* LiBiS2 in #166, V(S)^0, S-rich: r²SCAN+rVV10 defect formation energy 2.08 eV
* BaMoSiO6 in Fddd, (113) surface: DFT-r2SCAN specific surface energy 0.63 J m⁻²
* Heusler ScPt2Sn: DFT-r2SCAN formation energy per atom -0.93 eV/atom
* Zr3Te2 in #139: r²SCAN+rVV10 E_exf 27.8 meV Å⁻²
* Y16Zn7SnS32 in P-43m, (100) surface: DFT-r2SCAN ionisation energy 5.60 eV
* (010) BiAl7Si16O42(O2)3 surface in #1: r²SCAN+rVV10 specific surface energy 0.13 J m⁻²
* BiTeSe in #12: r²SCAN with spin-orbit coupling band gap calculated with r2SCAN including spin-orbit coupling 0.24 eV
* Ba18Sr35PbO54 in #1: DFT-r2SCAN magnetic moment 0.00 μ_B/atom